Simulation summary

α-cristobalite SiO2(101) with 4.9 single silanols per nm², band of the bend of OH bonded to Hf and Si (one mode per cell) at the reacting site after the step O-HfCl3* + O → O-HfOCl2* + Cl (earlier: HfCl4 binds at O-H and loses Cl as HCl), 1.6 nm² cell by PBEsol (remark: not checked against measurements; the product may have lower forms) -> IR intensity per cell with the field normal to the surface 400 km/mol